Relaxed structures from a DFT study of the reaction O-AlEt2* + H2O → O-AlEt(OH)* + C2H6 (co-reactant's ligand exchange; following O-H* + AlEt3 → O-AlEt2* + C2H6; the grafted Al is bonded to two O of the surface) on hydroxylated monoclinic ZrO2(-111), with 4.5 bridging OH per nm²

They can include metastable forms, forms that only their symmetry keeps from distorting, and reference structures, such as a clean host or a free molecule. Many lattices were held, and may come from another functional. Learned potentials proposed many of the starting structures, and made any amorphous part.

A slab (1 Al, 4 C, 23 H, 79 O and 36 Zr atoms), relaxed in r2SCAN+rVV10 with the first 45 atoms held:
143
Lattice="11.9703 0 0 -4.9808 11.1149 0 0 0 27.5" pbc="T T F"
H 0.136 2.003 6.001
H 6.455 5.707 6.001
H 0.808 9.414 6
H 7.439 2.71 6.131
H 1.79 6.416 6.131
H -3.862 10.115 6.135
O -0.314 2.757 6.399
O 6.005 6.461 6.4
O 0.357 10.167 6.4
O 7.946 3.331 6.665
O 2.297 7.037 6.664
O -3.355 10.739 6.665
O 10.665 0.424 7.316
O 5.014 4.129 7.315
O -0.636 7.834 7.316
O 4.15 0.677 7.63
O 8.146 0.699 7.563
Zr 9.684 2.355 7.648
O -1.501 4.382 7.631
O 2.496 4.404 7.561
Zr 4.033 6.059 7.648
O -3.154 8.109 7.562
O 4.819 8.087 7.63
Zr -1.617 9.764 7.648
Zr 3.741 2.632 8.046
Zr -1.91 6.337 8.046
Zr 4.411 10.042 8.046
Zr 6.226 0.108 8.101
Zr 0.575 3.813 8.1
Zr 6.894 7.518 8.101
O 1.75 2.014 8.175
O 8.07 5.719 8.178
O 2.42 9.424 8.178
Zr 0.501 0.4 8.405
Zr 6.821 4.106 8.405
Zr 1.17 7.811 8.405
O 5.89 2.14 8.743
O 0.24 5.845 8.743
O 6.559 9.55 8.743
O -0.659 2.231 9.026
O 5.661 5.936 9.027
O 0.01 9.641 9.027
O 8.57 3.07 9.241
O 2.919 6.775 9.241
O -2.731 10.48 9.24
O 3.789 2.99 10
O -1.845 6.724 9.99
O 4.459 10.425 9.979
O 6.674 0.202 10.312
O 1.038 3.885 10.334
O 7.349 7.587 10.305
O 0.249 0.325 10.541
O 6.564 4.02 10.547
O 0.913 7.721 10.546
Zr 5.554 2.031 10.849
Zr 6.232 9.439 10.837
Zr -0.09 5.737 10.861
O -1.4 4.173 11.026
O 4.921 7.875 11.045
O 4.245 0.46 11.066
Zr -0.28 2.333 11.174
Zr 6.042 6.039 11.169
Zr 0.401 9.742 11.152
Zr 8.618 3.566 11.26
Zr 2.972 7.249 11.256
Zr -2.688 10.944 11.292
O 9.731 1.748 11.4
O 4.081 5.419 11.398
O -1.541 9.139 11.449
Zr 8.426 0.176 11.572
Zr 2.773 3.85 11.607
Zr -2.869 7.572 11.582
O 1.783 1.838 11.936
O 8.107 5.591 11.893
O 2.461 9.283 11.864
O 7.297 2.004 12.118
O 1.657 5.689 12.12
O -4.006 9.394 12.051
O 5.232 10.39 12.401
O 4.559 2.902 12.463
O -1.098 6.601 12.457
O -0.23 2.789 13.204
O 6.069 6.433 13.194
O 0.476 10.245 13.185
O 8.977 3.664 13.399
O 3.342 7.357 13.394
O -2.387 11.005 13.534
O 8.098 0.044 13.675
O 2.435 3.733 13.713
O -3.148 7.484 13.689
Zr 7.822 5.499 14.036
Zr 2.225 9.168 14.011
Zr 1.501 1.757 14.075
O 0.925 7.587 14.233
Zr 7.805 2.101 14.332
Zr 2.096 5.774 14.331
Zr 4.594 3.269 14.405
O 6.6 3.888 14.371
Zr -1.053 6.979 14.421
Zr -3.671 9.414 14.418
Zr 5.221 10.659 14.356
O 6.325 8.829 14.469
O 0.255 0.151 14.562
Zr -0.542 11.02 14.743
O 9.822 1.524 14.792
Zr -1.351 3.572 14.786
O 0.154 5.194 14.771
O 4.175 5.209 14.814
Zr 4.95 7.242 14.78
O 5.864 1.493 14.85
O -1.427 9.046 15.014
O 3.335 1.723 15.107
O -2.333 5.483 15.102
O 3.96 9.193 15.166
O 1.152 9.954 15.723
O 0.349 2.626 15.786
O 6.766 6.433 15.751
O 2.959 6.844 16.019
O 8.711 3.155 16.052
H 7.299 7.169 16.113
H 0.096 1.875 16.336
H 8.262 3.915 16.445
H 2.496 7.591 16.418
O -3.592 8.959 16.353
H 1.662 10.471 16.354
H -0.103 6.937 16.612
Al -1.871 8.998 16.852
H 4.526 0.382 17.019
H 2.073 1.069 17.221
C -0.79 7.366 17.365
C -1.211 10.833 17.479
H -2.419 5.915 17.676
C 2.666 0.634 18.029
H -0.046 7.831 18.035
H -0.833 5.287 18.1
C -1.452 6.192 18.11
H -3.704 8.834 18.202
H -0.617 10.442 18.324
H 3.069 1.473 18.607
H 1.987 0.085 18.684
O -2.91 8.809 18.779
H -2.831 7.893 19.073
H -1.607 6.419 19.173

A slab (1 Al, 4 C, 23 H, 79 O and 36 Zr atoms), relaxed in r2SCAN+rVV10 with the first 45 atoms held:
143
Lattice="11.9703 0 0 -4.9808 11.1149 0 0 0 27.5" pbc="T T F"
H 0.136 2.003 6.001
H 6.455 5.707 6.001
H 0.808 9.414 6
H 7.439 2.71 6.131
H 1.79 6.416 6.131
H -3.862 10.115 6.135
O -0.314 2.757 6.399
O 6.005 6.461 6.4
O 0.357 10.167 6.4
O 7.946 3.331 6.665
O 2.297 7.037 6.664
O -3.355 10.739 6.665
O 10.665 0.424 7.316
O 5.014 4.129 7.315
O -0.636 7.834 7.316
O 4.15 0.677 7.63
O 8.146 0.699 7.563
Zr 9.684 2.355 7.648
O -1.501 4.382 7.631
O 2.496 4.404 7.561
Zr 4.033 6.059 7.648
O -3.154 8.109 7.562
O 4.819 8.087 7.63
Zr -1.617 9.764 7.648
Zr 3.741 2.632 8.046
Zr -1.91 6.337 8.046
Zr 4.411 10.042 8.046
Zr 6.226 0.108 8.101
Zr 0.575 3.813 8.1
Zr 6.894 7.518 8.101
O 1.75 2.014 8.175
O 8.07 5.719 8.178
O 2.42 9.424 8.178
Zr 0.501 0.4 8.405
Zr 6.821 4.106 8.405
Zr 1.17 7.811 8.405
O 5.89 2.14 8.743
O 0.24 5.845 8.743
O 6.559 9.55 8.743
O -0.659 2.231 9.026
O 5.661 5.936 9.027
O 0.01 9.641 9.027
O 8.57 3.07 9.241
O 2.919 6.775 9.241
O -2.731 10.48 9.24
O 3.79 3 10.002
O -1.846 6.729 9.995
O 4.46 10.421 9.979
O 6.675 0.199 10.304
O 1.036 3.891 10.34
O 7.355 7.588 10.311
O 0.249 0.321 10.544
O 0.915 7.719 10.544
O 6.565 4.024 10.551
Zr 5.549 2.031 10.849
Zr 6.239 9.433 10.839
Zr -0.104 5.744 10.88
O -1.405 4.171 11.026
O 4.921 7.876 11.047
O 4.242 0.463 11.05
Zr 0.405 9.735 11.123
Zr -0.281 2.335 11.168
Zr 6.049 6.045 11.171
Zr 8.614 3.566 11.26
Zr 2.975 7.245 11.258
Zr -2.691 10.946 11.292
O 9.728 1.747 11.396
O 4.083 5.418 11.406
O -1.533 9.145 11.452
Zr 8.426 0.174 11.566
Zr 2.769 3.853 11.61
Zr -2.846 7.569 11.611
O 1.779 1.848 11.93
O 8.111 5.598 11.908
O 2.46 9.279 11.867
O 7.289 1.997 12.111
O 1.657 5.693 12.133
O -4.003 9.386 12.065
O 5.231 10.394 12.399
O 4.548 2.886 12.479
O -1.093 6.596 12.48
O 0.495 10.277 13.138
O -0.229 2.788 13.2
O 6.067 6.444 13.193
O 8.963 3.644 13.389
O 3.329 7.365 13.401
O -2.394 11.025 13.501
O 8.092 0.045 13.674
O 2.432 3.734 13.729
O -3.106 7.497 13.737
Zr 7.814 5.502 14.042
Zr 2.224 9.172 14.015
Zr 1.501 1.76 14.073
Zr 7.799 2.104 14.322
Zr 2.092 5.786 14.341
O 0.908 7.612 14.274
Zr 4.584 3.281 14.419
O 6.591 3.899 14.369
Zr -3.691 9.423 14.441
Zr 5.215 10.661 14.352
Zr -1.047 6.955 14.514
O 6.314 8.837 14.451
O 0.255 0.154 14.577
Zr -0.521 11.057 14.639
O 5.861 1.518 14.847
O 9.82 1.522 14.784
Zr -1.363 3.545 14.776
O 0.153 5.199 14.79
O 4.17 5.221 14.81
Zr 4.951 7.248 14.786
O 3.33 1.709 15.137
O -2.345 5.416 15.086
O -1.435 9.201 15.106
O 3.951 9.202 15.168
O 6.76 6.447 15.744
O 1.118 10.03 15.712
O 0.343 2.61 15.779
O 2.974 6.86 16.02
O 8.688 3.125 16.055
H 7.287 7.183 16.128
H 0.11 1.856 16.335
H 1.654 10.604 16.27
H 8.233 3.885 16.438
H 2.513 7.601 16.433
O -3.655 8.865 16.352
O -1.18 7.291 16.761
Al -1.972 8.892 16.817
H 2.279 3.664 17.035
H -1.394 6.52 17.29
H 2.308 0.817 17.507
H 0.904 5.73 17.545
H -0.497 10.71 17.885
C 2.354 4.182 17.997
H 3.215 4.854 17.957
C -1.452 10.232 18.151
H 0.205 4.284 18.282
C 1.073 4.951 18.292
C 2.458 0.192 18.395
H -3.49 10.858 18.637
H 2.545 3.418 18.755
H -1.223 9.72 19.097
H 2.723 0.87 19.214
H 1.113 5.435 19.272

A slab (1 Al, 4 C, 23 H, 79 O and 36 Zr atoms), relaxed in r2SCAN+rVV10 with the first 45 atoms held:
143
Lattice="11.9703 0 0 -4.9808 11.1149 0 0 0 27.5" pbc="T T F"
H 0.136 2.003 6.001
H 6.455 5.707 6.001
H 0.808 9.414 6
H 7.439 2.71 6.131
H 1.79 6.416 6.131
H -3.862 10.115 6.135
O -0.314 2.757 6.399
O 6.005 6.461 6.4
O 0.357 10.167 6.4
O 7.946 3.331 6.665
O 2.297 7.037 6.664
O -3.355 10.739 6.665
O 10.665 0.424 7.316
O 5.014 4.129 7.315
O -0.636 7.834 7.316
O 4.15 0.677 7.63
O 8.146 0.699 7.563
Zr 9.684 2.355 7.648
O -1.501 4.382 7.631
O 2.496 4.404 7.561
Zr 4.033 6.059 7.648
O -3.154 8.109 7.562
O 4.819 8.087 7.63
Zr -1.617 9.764 7.648
Zr 3.741 2.632 8.046
Zr -1.91 6.337 8.046
Zr 4.411 10.042 8.046
Zr 6.226 0.108 8.101
Zr 0.575 3.813 8.1
Zr 6.894 7.518 8.101
O 1.75 2.014 8.175
O 8.07 5.719 8.178
O 2.42 9.424 8.178
Zr 0.501 0.4 8.405
Zr 6.821 4.106 8.405
Zr 1.17 7.811 8.405
O 5.89 2.14 8.743
O 0.24 5.845 8.743
O 6.559 9.55 8.743
O -0.659 2.231 9.026
O 5.661 5.936 9.027
O 0.01 9.641 9.027
O 8.57 3.07 9.241
O 2.919 6.775 9.241
O -2.731 10.48 9.24
O 3.794 2.992 9.997
O -1.841 6.731 9.987
O 4.46 10.437 9.981
O 6.679 0.2 10.32
O 1.042 3.889 10.325
O 7.344 7.592 10.305
O 0.248 0.325 10.544
O 6.566 4.02 10.547
O 0.911 7.721 10.545
Zr 5.561 2.03 10.847
Zr -0.083 5.732 10.852
Zr 6.212 9.452 10.855
O -1.404 4.177 10.996
O 4.915 7.87 11.032
O 4.25 0.459 11.063
Zr -0.279 2.334 11.176
Zr 6.041 6.043 11.165
Zr 0.402 9.744 11.158
Zr 8.623 3.569 11.254
Zr 2.97 7.25 11.256
Zr -2.681 10.949 11.283
O 9.74 1.749 11.418
O 4.081 5.421 11.402
O -1.542 9.135 11.445
Zr 8.442 0.162 11.595
Zr 2.773 3.855 11.598
Zr -2.876 7.569 11.565
O 1.795 1.843 11.923
O 8.106 5.6 11.882
O 2.453 9.281 11.871
O -3.998 9.395 12.04
O 7.307 2.004 12.121
O 1.652 5.693 12.117
O 5.187 10.329 12.429
O 4.559 2.901 12.454
O -1.105 6.588 12.453
O -0.2 2.886 13.176
O 6.081 6.453 13.193
O 0.457 10.212 13.205
O 8.978 3.705 13.389
O 3.336 7.355 13.395
O -2.321 10.993 13.532
O 8.08 0.039 13.709
O 2.444 3.747 13.704
O -3.147 7.499 13.689
Zr 7.826 5.503 14.028
Zr 2.226 9.167 14.018
Zr 1.502 1.775 14.055
O 0.234 0.174 14.192
Zr 7.8 2.117 14.304
O 6.597 3.894 14.34
Zr 2.102 5.778 14.338
O 0.92 7.584 14.254
Zr -3.677 9.457 14.321
Zr 4.588 3.28 14.392
Zr -1.047 6.961 14.396
Zr 5.216 10.683 14.437
O 6.355 8.826 14.512
O 9.817 1.572 14.685
O 5.851 1.501 14.835
Zr -1.346 3.577 14.769
O 0.158 5.202 14.808
O 4.179 5.218 14.805
Zr 4.95 7.252 14.772
Zr -0.528 11.047 14.762
O 3.326 1.743 15.104
O -2.336 5.5 15.125
O -1.468 8.972 15.129
O 3.952 9.163 15.175
O 1.149 9.961 15.73
O 0.293 2.513 15.759
O 6.731 6.365 15.761
O 8.704 3.137 16.037
O 2.956 6.824 16.031
H -0.044 1.737 16.238
H 7.253 7.001 16.27
O -3.663 9.662 16.343
H 2.483 7.565 16.431
H 1.653 10.458 16.381
H 8.26 3.885 16.454
H 7.014 10.354 16.638
O 6.109 10.87 16.626
Al -2.006 9.323 16.832
H 4.588 0.648 16.992
H 0.034 6.874 16.967
H 5.605 10.59 17.396
C -1.067 11.019 17.447
H 2.219 1.276 17.499
H -2.355 6.978 17.815
C -0.217 7.286 17.955
C -1.662 7.804 18.034
H 0.512 8.084 18.141
C 2.833 0.703 18.198
H -0.395 10.524 18.168
H -0.008 6.481 18.669
H 2.155 0.047 18.756
H 3.262 1.407 18.919
H -1.884 8.089 19.072

A slab (1 Al, 4 C, 23 H, 79 O and 36 Zr atoms), relaxed in r2SCAN+rVV10 with the first 45 atoms held:
143
Lattice="11.9703 0 0 -4.9808 11.1149 0 0 0 27.5" pbc="T T F"
H 0.136 2.003 6.001
H 6.455 5.707 6.001
H 0.808 9.414 6
H 7.439 2.71 6.131
H 1.79 6.416 6.131
H -3.862 10.115 6.135
O -0.314 2.757 6.399
O 6.005 6.461 6.4
O 0.357 10.167 6.4
O 7.946 3.331 6.665
O 2.297 7.037 6.664
O -3.355 10.739 6.665
O 10.665 0.424 7.316
O 5.014 4.129 7.315
O -0.636 7.834 7.316
O 4.15 0.677 7.63
O 8.146 0.699 7.563
Zr 9.684 2.355 7.648
O -1.501 4.382 7.631
O 2.496 4.404 7.561
Zr 4.033 6.059 7.648
O -3.154 8.109 7.562
O 4.819 8.087 7.63
Zr -1.617 9.764 7.648
Zr 3.741 2.632 8.046
Zr -1.91 6.337 8.046
Zr 4.411 10.042 8.046
Zr 6.226 0.108 8.101
Zr 0.575 3.813 8.1
Zr 6.894 7.518 8.101
O 1.75 2.014 8.175
O 8.07 5.719 8.178
O 2.42 9.424 8.178
Zr 0.501 0.4 8.405
Zr 6.821 4.106 8.405
Zr 1.17 7.811 8.405
O 5.89 2.14 8.743
O 0.24 5.845 8.743
O 6.559 9.55 8.743
O -0.659 2.231 9.026
O 5.661 5.936 9.027
O 0.01 9.641 9.027
O 8.57 3.07 9.241
O 2.919 6.775 9.241
O -2.731 10.48 9.24
O 3.793 2.992 9.997
O -1.841 6.73 9.987
O 4.46 10.436 9.981
O 6.679 0.2 10.321
O 1.042 3.889 10.326
O 7.344 7.592 10.306
O 0.248 0.325 10.544
O 6.566 4.02 10.547
O 0.911 7.72 10.545
Zr 5.561 2.03 10.847
Zr -0.084 5.732 10.853
Zr 6.212 9.452 10.855
O -1.404 4.177 10.996
O 4.915 7.869 11.032
O 4.25 0.459 11.064
Zr -0.279 2.334 11.176
Zr 6.041 6.043 11.166
Zr 0.402 9.744 11.158
Zr 8.623 3.569 11.254
Zr 2.969 7.25 11.256
Zr -2.682 10.949 11.283
O 9.74 1.749 11.418
O 4.081 5.421 11.402
O -1.542 9.135 11.445
Zr 8.442 0.162 11.595
Zr 2.773 3.854 11.599
Zr -2.876 7.569 11.565
O 1.794 1.842 11.924
O 8.106 5.6 11.882
O 2.453 9.281 11.871
O -3.998 9.395 12.041
O 7.307 2.003 12.121
O 1.653 5.693 12.117
O 5.187 10.329 12.43
O 4.558 2.9 12.454
O -1.105 6.587 12.453
O -0.2 2.884 13.177
O 6.08 6.452 13.193
O 0.458 10.211 13.204
O 8.977 3.705 13.39
O 3.336 7.354 13.396
O -2.321 10.993 13.532
O 8.081 0.039 13.709
O 2.444 3.746 13.705
O -3.147 7.498 13.69
Zr 7.826 5.502 14.028
Zr 2.226 9.167 14.017
Zr 1.502 1.774 14.056
O 0.234 0.174 14.197
Zr 7.8 2.116 14.304
O 6.596 3.894 14.341
Zr 2.101 5.777 14.338
O 0.92 7.584 14.255
Zr -3.676 9.456 14.323
Zr 4.588 3.28 14.393
Zr -1.048 6.961 14.397
Zr 5.216 10.682 14.438
O 6.355 8.825 14.513
O 9.817 1.571 14.686
O 5.852 1.501 14.835
Zr -1.346 3.577 14.769
O 0.158 5.201 14.809
O 4.179 5.218 14.804
Zr 4.95 7.251 14.772
Zr -0.527 11.046 14.761
O 3.327 1.742 15.105
O -2.336 5.499 15.126
O -1.467 8.973 15.128
O 3.951 9.162 15.176
O 1.149 9.96 15.729
O 0.294 2.515 15.759
O 6.731 6.365 15.762
O 8.704 3.137 16.037
O 2.957 6.823 16.031
H -0.043 1.74 16.241
H 7.254 7.002 16.268
O -3.66 9.658 16.346
H 2.483 7.564 16.43
H 1.653 10.458 16.379
H 8.26 3.887 16.453
H 7.01 10.345 16.639
O 6.102 10.856 16.63
Al -2.001 9.324 16.833
H 4.591 0.648 16.988
H 0.041 6.867 16.967
H 5.594 10.554 17.388
C -1.059 11.018 17.449
H 2.218 1.261 17.516
H -2.345 6.976 17.812
C -0.207 7.288 17.952
C -1.653 7.803 18.03
H 0.521 8.089 18.127
C 2.849 0.7 18.21
H -0.38 10.522 18.164
H 0.006 6.49 18.671
H 2.187 0.043 18.788
H 3.283 1.416 18.916
H -1.875 8.088 19.068

A slab (1 Al, 4 C, 23 H, 79 O and 36 Zr atoms), relaxed in r2SCAN+rVV10 with the first 45 atoms held:
143
Lattice="11.9703 0 0 -4.9808 11.1149 0 0 0 27.5" pbc="T T F"
H 0.136 2.003 6.001
H 6.455 5.707 6.001
H 0.808 9.414 6
H 7.439 2.71 6.131
H 1.79 6.416 6.131
H -3.862 10.115 6.135
O -0.314 2.757 6.399
O 6.005 6.461 6.4
O 0.357 10.167 6.4
O 7.946 3.331 6.665
O 2.297 7.037 6.664
O -3.355 10.739 6.665
O 10.665 0.424 7.316
O 5.014 4.129 7.315
O -0.636 7.834 7.316
O 4.15 0.677 7.63
O 8.146 0.699 7.563
Zr 9.684 2.355 7.648
O -1.501 4.382 7.631
O 2.496 4.404 7.561
Zr 4.033 6.059 7.648
O -3.154 8.109 7.562
O 4.819 8.087 7.63
Zr -1.617 9.764 7.648
Zr 3.741 2.632 8.046
Zr -1.91 6.337 8.046
Zr 4.411 10.042 8.046
Zr 6.226 0.108 8.101
Zr 0.575 3.813 8.1
Zr 6.894 7.518 8.101
O 1.75 2.014 8.175
O 8.07 5.719 8.178
O 2.42 9.424 8.178
Zr 0.501 0.4 8.405
Zr 6.821 4.106 8.405
Zr 1.17 7.811 8.405
O 5.89 2.14 8.743
O 0.24 5.845 8.743
O 6.559 9.55 8.743
O -0.659 2.231 9.026
O 5.661 5.936 9.027
O 0.01 9.641 9.027
O 8.57 3.07 9.241
O 2.919 6.775 9.241
O -2.731 10.48 9.24
O 3.794 2.998 9.998
O -1.845 6.736 9.981
O 4.456 10.421 9.978
O 6.672 0.193 10.32
O 1.039 3.874 10.32
O 7.339 7.589 10.299
O 0.247 0.325 10.541
O 6.565 4.021 10.546
O 0.915 7.725 10.543
Zr -0.086 5.733 10.846
Zr 6.226 9.438 10.836
Zr 5.551 2.035 10.856
O -1.397 4.17 11.014
O 4.25 0.461 11.078
O 4.916 7.867 11.071
Zr -0.278 2.329 11.178
Zr 8.625 3.563 11.249
Zr 6.052 6.037 11.162
Zr 0.4 9.74 11.165
Zr 2.967 7.235 11.274
Zr -2.687 10.945 11.286
O 9.733 1.738 11.406
O 4.091 5.423 11.421
O -1.542 9.145 11.439
Zr 8.42 0.168 11.57
Zr 2.771 3.856 11.595
Zr -2.875 7.585 11.572
O 1.797 1.838 11.932
O 8.136 5.593 11.864
O 2.456 9.261 11.892
O -4.005 9.402 12.029
O 7.3 2.004 12.111
O 1.65 5.687 12.084
O -1.098 6.622 12.429
O 5.194 10.348 12.398
O 4.556 2.914 12.464
O -0.222 2.809 13.192
O 6.127 6.444 13.183
O 0.448 10.202 13.217
O 8.998 3.667 13.389
O 3.314 7.323 13.505
O -2.34 10.991 13.561
O 8.083 0.048 13.672
O 2.449 3.746 13.702
O -3.13 7.514 13.691
Zr 7.875 5.485 14.011
Zr 2.202 9.156 14.039
Zr 1.507 1.763 14.064
O 0.213 0.19 14.316
Zr 7.787 2.106 14.315
O 6.595 3.892 14.291
O 0.922 7.568 14.309
Zr 5.197 10.675 14.343
Zr 4.586 3.321 14.407
Zr 2.069 5.724 14.382
Zr -1.054 6.962 14.379
Zr -3.662 9.474 14.422
O 6.35 8.863 14.515
O 0.084 5.16 14.679
O 5.848 1.523 14.841
O 9.807 1.521 14.801
Zr -1.353 3.564 14.778
Zr 5.061 7.27 14.757
Zr -0.526 11.058 14.785
O 4.154 5.27 14.895
O 3.337 1.761 15.107
O -2.333 5.496 15.135
O -1.413 8.958 15.166
O 3.946 9.18 15.171
O 6.846 6.341 15.682
O 1.171 10.003 15.732
O 0.357 2.603 15.768
O 8.664 3.165 16.03
H 0.144 1.882 16.374
H 8.216 3.924 16.423
O 2.228 6.096 16.414
H 7.268 6.807 16.41
O -3.606 9.669 16.361
H 1.679 10.47 16.4
H 1.453 6.418 16.885
H 3.53 6.667 16.867
O 4.434 7.178 16.936
Al -1.968 9.342 16.861
H 4.657 0.681 16.99
H -0.489 6.467 17.11
H 4.177 8.087 17.144
C -0.992 11.043 17.438
H 2.335 1.337 17.552
H 0.445 7.742 17.925
C -0.435 7.092 18.016
H -0.31 10.527 18.134
C 2.926 0.713 18.227
H -2.583 7.24 18.185
C -1.716 7.915 18.193
H 2.226 0.05 18.747
H -0.242 6.393 18.839
H 3.371 1.369 18.983
H -1.718 8.364 19.196

A slab (1 Al, 4 C, 23 H, 79 O and 36 Zr atoms), relaxed in r2SCAN+rVV10 with the first 45 atoms held:
143
Lattice="11.9703 0 0 -4.9808 11.1149 0 0 0 27.5" pbc="T T F"
H 0.136 2.003 6.001
H 6.455 5.707 6.001
H 0.808 9.414 6
H 7.439 2.71 6.131
H 1.79 6.416 6.131
H -3.862 10.115 6.135
O -0.314 2.757 6.399
O 6.005 6.461 6.4
O 0.357 10.167 6.4
O 7.946 3.331 6.665
O 2.297 7.037 6.664
O -3.355 10.739 6.665
O 10.665 0.424 7.316
O 5.014 4.129 7.315
O -0.636 7.834 7.316
O 4.15 0.677 7.63
O 8.146 0.699 7.563
Zr 9.684 2.355 7.648
O -1.501 4.382 7.631
O 2.496 4.404 7.561
Zr 4.033 6.059 7.648
O -3.154 8.109 7.562
O 4.819 8.087 7.63
Zr -1.617 9.764 7.648
Zr 3.741 2.632 8.046
Zr -1.91 6.337 8.046
Zr 4.411 10.042 8.046
Zr 6.226 0.108 8.101
Zr 0.575 3.813 8.1
Zr 6.894 7.518 8.101
O 1.75 2.014 8.175
O 8.07 5.719 8.178
O 2.42 9.424 8.178
Zr 0.501 0.4 8.405
Zr 6.821 4.106 8.405
Zr 1.17 7.811 8.405
O 5.89 2.14 8.743
O 0.24 5.845 8.743
O 6.559 9.55 8.743
O -0.659 2.231 9.026
O 5.661 5.936 9.027
O 0.01 9.641 9.027
O 8.57 3.07 9.241
O 2.919 6.775 9.241
O -2.731 10.48 9.24
O 3.794 2.992 9.997
O -1.841 6.731 9.987
O 4.46 10.437 9.981
O 6.679 0.201 10.321
O 1.042 3.889 10.325
O 7.344 7.592 10.306
O 0.248 0.325 10.545
O 6.566 4.02 10.548
O 0.911 7.72 10.545
Zr 5.561 2.03 10.847
Zr -0.083 5.732 10.853
Zr 6.212 9.452 10.855
O -1.404 4.177 10.997
O 4.914 7.87 11.032
O 4.25 0.459 11.065
Zr -0.279 2.334 11.176
Zr 6.041 6.043 11.166
Zr 0.402 9.744 11.158
Zr 8.624 3.569 11.254
Zr 2.969 7.25 11.256
Zr -2.682 10.95 11.283
O 9.74 1.749 11.42
O 4.081 5.421 11.403
O -1.542 9.135 11.446
Zr 8.442 0.162 11.596
Zr 2.773 3.854 11.599
Zr -2.876 7.569 11.565
O 1.795 1.843 11.923
O 8.106 5.601 11.883
O 2.452 9.281 11.871
O -3.998 9.395 12.04
O 7.307 2.003 12.122
O 1.652 5.693 12.117
O 5.185 10.327 12.429
O 4.558 2.901 12.454
O -1.105 6.587 12.454
O -0.199 2.887 13.176
O 6.08 6.453 13.194
O 0.456 10.21 13.206
O 8.977 3.706 13.39
O 3.335 7.355 13.396
O -2.32 10.993 13.532
O 8.08 0.039 13.709
O 2.444 3.746 13.705
O -3.147 7.499 13.69
Zr 7.826 5.502 14.029
Zr 2.225 9.167 14.018
Zr 1.502 1.774 14.055
O 0.232 0.174 14.185
Zr 7.8 2.117 14.305
O 6.596 3.894 14.342
Zr 2.1 5.778 14.339
O 0.919 7.585 14.257
Zr -3.677 9.458 14.32
Zr 4.587 3.281 14.393
Zr -1.049 6.963 14.398
Zr 5.215 10.683 14.438
O 6.355 8.826 14.516
O 9.817 1.572 14.684
O 5.851 1.501 14.835
Zr -1.345 3.577 14.769
O 0.157 5.201 14.81
O 4.178 5.218 14.805
Zr 4.949 7.251 14.773
Zr -0.528 11.047 14.763
O 3.326 1.743 15.105
O -2.336 5.5 15.127
O -1.472 8.971 15.135
O 3.951 9.163 15.176
O 1.148 9.96 15.731
O 0.293 2.51 15.758
O 6.729 6.364 15.763
O 8.704 3.137 16.038
O 2.955 6.824 16.031
H -0.047 1.733 16.235
H 7.251 6.998 16.273
O -3.664 9.681 16.341
H 2.481 7.565 16.429
H 1.655 10.459 16.379
H 8.262 3.887 16.455
H 7.02 10.364 16.633
O 6.111 10.878 16.623
Al -2.01 9.335 16.835
H 4.598 0.65 16.99
H -0.024 6.844 16.981
H 5.609 10.599 17.395
C -1.057 11.023 17.448
H 2.241 1.293 17.512
H -2.406 7.012 17.838
C -0.262 7.269 17.968
C -1.692 7.822 18.048
H 0.488 8.049 18.147
C 2.851 0.71 18.206
H -0.384 10.523 18.165
H -0.07 6.462 18.685
H 2.169 0.056 18.762
H 3.286 1.407 18.931
H -1.904 8.119 19.086
